Calculated properties

Task: estimate the Stillinger-Weber (force field) result for CdHgZn₃S₅ (Pm, monoclinic).
Answer: shear modulus (VRH average) 31.85 GPa, E_VRH 84.84 GPa, largest normal-mode wavenumber at the simulation cell's Brillouin-zone center 453.5 cm⁻¹, energy relative to the composition-weighted average of Hg₂Zn₃S₅ and Cd₂Zn₃S₅ in their R3m forms 0.174 meV atom⁻¹, ν_VRH 0.332 and vL (polycrystal) 4.978 km/s

Task: estimate the DFT (r2SCAN) result for ordered PtS₁.₆Se₀.₄ (P3̄m1, trigonal).
Answer: theoretical largest Eg near the Fermi energy 0.575 eV and theoretical E_LUMO − E_HOMO 0.575 eV